We ran r2SCAN on MgB7 (Imma) and found that its heat of formation is -0.16 eV atom⁻¹.
We ran r2SCAN on NiAs-type CoSe (P63/mmc) and found that its calculated band-gap energy is 0.00 eV.
When KCu3O4 (C2/m, monoclinic) is calculated with HSE06, the calculated min. direct gap is 2.05 eV.
When Dy2MgS4 (C2/m, monoclinic) is calculated with r2SCAN, the G-modulus is 33 GPa and the Young modulus is 86 GPa.
We ran r2SCAN on the (0001) surface of LiZnP (P63/mmc) and found that its E_vac − E_VBM is 3.54 eV.
When CPN3 (P21, monoclinic) is calculated with r2SCAN+rVV10, the heat of formation is 0.05 eV atom⁻¹.
When MgInZrN3 (P3m1, trigonal) is calculated with r2SCAN, the density is 5.92 g/cm^3, the energy above the convex hull of competing phases is 77 meV atom⁻¹, the energy of cohesion is 5.06 eV atom⁻¹ and the Fermi-level density of states is 0.03 per eV per atom.
We ran r2SCAN on YMn3Ni2 (P6/mmm) (remark: the magnetic order is undecided) and found that its magnetization M is 0.55 μB/atom.
When Al2CO (Pmc21) is calculated with SCAN, the density is 3.09 g/cm^3. As measured, Al2CO (wurtzite, P63mc) has a density of 3.09 g/cm³ (X-ray density).
We ran r2SCAN+DMFT at 600 K with a fixed double counting, paramagnetic on Lu3FeCo2C3 (P-4m2) (double counting: fixed, bands: r2scan, kelvin: 600) and found that its gap in the paramagnetic DMFT spectral function is 0.0 eV, its largest long-time local moment (z component, paramagnetic DMFT) is 1.01 μB and its largest instantaneous local magnetic moment along one axis from DMFT is 1.93 μB.
When Cu2ZnNiO5 (Cmmm, orthorhombic) is calculated with r2SCAN+U, the maximum on-site magnetic moment is 1.57 μB, the magnetization is 0.00 T, the absolute spin polarisation at the Fermi level is 0.00 % and the ferromagnetic stabilization energy relative to the lowest competing magnetic order is -17 meV per magnetic atom.
We ran r2SCAN on Ni2Cu3 (P-3m1, trigonal) and found that its density is 9.33 g/cm^3, its energy above the convex hull of competing phases is 32 meV atom⁻¹, its energy of cohesion is 4.17 eV atom⁻¹ and its Fermi-level density of states is 0.53 per eV per atom.